Simulation summary

Crystal; Space group; System; Theory; Remark; Result
amorphous InZnO_x (In/Zn = 5/1); -; O atom (neighbours In at 2.10 Å (which has 6 O), In at 2.19 Å (5 O), In at 2.21 Å (5 O), In at 2.27 Å (6 O)), defect-free, quenched sample 7, 1 eV broadening, energy scale calibrated to ZnO's measured peak; LAK with a full core hole on r²SCAN geometries; "such values missed their lab check; a learned potential made the glass"; "O K-edge absorption threshold (taken at a cross-section of 0.25 Mb) 531.35 eV; absorption-weighted mean photon energy ⟨E⟩ at the O K edge from 528 to 548 eV 538.63 eV; oxygen K-edge absorption peak energy (1st of 4 peaks) 532.7 eV; absorption peak position E_peak at the O K edge (peak 2 of 4) 537.4 eV; energy of the 3rd of 4 absorption maxima at the oxygen K edge 540.1 eV; photon energy of the 4th of 4 absorption maxima at the oxygen K edge 543.5 eV"
addition channel of the gas-phase CrO2Cl2 + NH3 reaction leading to Cr(NH2O)(OH)Cl2; -; -; r²SCAN-D4//ωB97X-D3(BJ); "not checked against measurements; part of the path wasn't followed, so the barrier may be higher"; ΔH_TS (T = 298 K, triplet, step 1/2, rel. to separated reactants) 114.6 kJ mol⁻¹
Zr on Al's site near the interface of amorphous ZrO2 on amorphous Al2O3; -; 0.8 Å into the amorphous Al2O3 from interface 1, at a site bonded to 5 O; HISS; "one site in one model; includes a wider rearrangement of the stack; not converged with the cell's size; the same calculation in HSE06 missed its lab check"; "(+1/0) charge transition level above the a-ZrO2 VBM 4.84 eV; (0/-1) charge transition level above the a-ZrO2 VBM 5.21 eV"
HfO2, tetragonal, S.G. P42/nmc, cation sites 6.25% Sc and 6.25% P; -; stress-free, one quasi-random Hf28Sc2P2O64 cell; r²SCAN+rVV10; the tetragonal cell is distorted, and is tetragonal only on average; "mean Bader net atomic charge on scandium 2.14 e; mean Bader net atomic charge on hafnium 2.74 e; mean Bader net atomic charge on phosphorus 3.87 e; mean Bader net atomic charge on oxygen -1.38 e"
the reaction Ni(CH2CHCH2)(Cp)* → Ni(Cp)* + CH2CHCH2* on Al/Ni-terminated NiAl(110) precovered with 5.3 CH3 per nm²; -; 0.94 nm² cell; harmonic transition-state theory on RPBE//rev-vdW-DF2; "DFT didn't follow the whole path; may be too fast, as any rise to the separated fragments isn't counted"; log10 γ (reaction probability per gas-phase collision with the surface, no blocking by the layer, 300 °C) -22.3
reaction Rh(hfac)* → Rh* + hfac* on Rh(100); -; hfac: hexafluoroacetylacetonate; harmonic transition-state theory on optB88-vdW//rev-vdW-DF2; "the same calculation in rev-vdW-DF2 missed its lab check on barriers; a bond is so stretched that an adsorbate may be little more than its pieces"; "decadic logarithm of the forward rate coefficient in s⁻¹ at 200 °C 8.9; decadic logarithm of the forward rate coefficient in s⁻¹ at 300 °C 9.5; decadic logarithm of the forward rate coefficient in s⁻¹ at 400 °C 9.9"
alpha-Al2O3; R-3c; Zr_Al defect, net spin 0 μB at charge +1 and 1 μB at charge 0; DD-r²SCAN + one-dimensional multiphonon theory with HSE06 coupling; "the carrier changes its orbital on the way; from an extrapolated curve; other routes probably dominate; depends on where the coupling is taken; such values missed their lab check badly, and real capture can be far faster"; direct MPE electron capture cross section at 300 K (initial charge +1) 1.8e-18 cm²
CCHCHCC* dissociation into CHCHC* and C2* on the Si/Ti-terminated Ti5Si3(0001) surface; -; -; harmonic transition-state theory on rev-vdW-DF2; "this method missed its lab check on barriers; the program warned about an electronic state"; "decadic logarithm of the forward rate coefficient in s⁻¹ at 200 °C 2.7; decadic logarithm of the forward rate coefficient in s⁻¹ at 300 °C 4.5; decadic logarithm of the forward rate coefficient in s⁻¹ at 400 °C 5.8"
vitreous LaAlO3; -; reaction La-O + H2 → La-H + H-O of one molecule with one La-O bond, lowest found in a search over such bonds; rev-vdW-DF2 on r²SCAN+rVV10 geometries; "barely checked against measurements; a learned potential made the glass; probably about 0.2 eV too low, to judge by coupled cluster on molecules; the search is unsure in glasses with a metal; the attacked bond doesn't fully break"; TS energy (relative to the isolated molecule and bare glass) 0.36 eV
clean GaAs(110) surface after uptake of 5.9 F atoms/nm²; -; reaction HF(g) → F(surface) + 1/2 H2(g), 1.35 nm² cell; RPBE//r²SCAN+rVV10; "r2SCAN+rVV10 missed its lab check on metals; a rebuilt layer, which a real surface needn't reach"; mean differential reaction energy over the range from zero to this coverage -0.51 eV
adsorbate-free β-Si3N4(0001); -; "N atom (bonded to H, C and Si, and to Si of the surface; donating an H bond to N; N-C 1.56 Å, N-Si 1.93 Å, N-surface Si 1.86 Å) of intact adsorbed SiH2(NHtBu)2, coverage 0.67 per nm²"; r²SCAN on r²SCAN+rVV10 geometries; "the surface is metastable, as it has a lower form; partly dissociated, with a bond stretched by over 18%; at best metastable, as a reacted form is lower"; "ground-state q_Bader(N) -1.65 e; atoms-in-molecules (AIM) charge on N with the core vacancy present and its charge counted -1.44 e; screening electrons gained by the adsorbate with the core hole (Bader count, which overstates charge transfer) 0.22"
Ta5N6; P6_3/mcm; F trapped at a vacancy of N, F next to 4 Ta and 4 N, including the vacancy's formation, F taken from HF with release of H2, removed N referred to the pure element; r²SCAN+rVV10 on rescaled r²SCAN geometries; "not checked against measurements; the real crystal is probably full of vacancies, unlike this ideal one"; "dissolution energy neglecting zero-point vibrations 2.39 eV; zero-point-corrected dissolution energy (zero-point term from r²SCAN) 2.33 eV"
wurtzite ZnO with 16.7% Li and 16.7% In on the cation sublattice; -; stress-free, one quasi-random Zn32Li8In8O48 cell, lowest unconstrained path found for polarization reversal in 48 formula units; LDA; not checked against measurements; ferroelectric switching barrier 36.8 meV per formula unit
amorphous In2O3; -; "O atom (bonded to 4 In; 2.75 Å from the defect) at an O vacancy with one H 2.5 Å away (charge -1; as H on metal; the missing O was bonded to 3 In; the metals nearest to the vacant site are In at 1.7 Å, In at 2.0 Å, In at 2.5 Å, In at 3.3 Å and In at 4.0 Å)"; HSE06 on r²SCAN geometries; "such values missed their lab check; a learned potential made the glass; it may ionize in a larger cell; metals trap two of the electrons, and in HSE06 such forms are almost never as stable as charge +1; the sign means little, as η is near 1"; ¹⁷O quadrupole coupling C_Q (eQV_zz/h) -4.13 MHz
WOF4* dissociation to WOF3* + F* over Si-precovered, Si-terminated tetragonal WSi2(112) (14.5 adatoms/nm²); -; 1.24 nm² cell; rev-vdW-DF2; "this method missed its lab check on clean surfaces' barriers; the search may have missed a lower arrangement of the layer"; transition-state energy referenced to the vapour-phase reactant -0.33 eV
single Ne atom interacting with a perfect free-standing monolayer of 1H-MoTe2; -; -; RPBE-D3(0) on r²SCAN+rVV10 geometries; "r2SCAN+rVV10 missed its lab check on the few such cases measured; partly strain, at r2SCAN+rVV10's lattice constant"; "ΔE (free gas → permeation TS) 5.77 eV; permeation barrier height E(TS) − E(physisorbed) 5.82 eV; height of the highest peak of the crossing energy profile above the well within the opening 0.36 eV"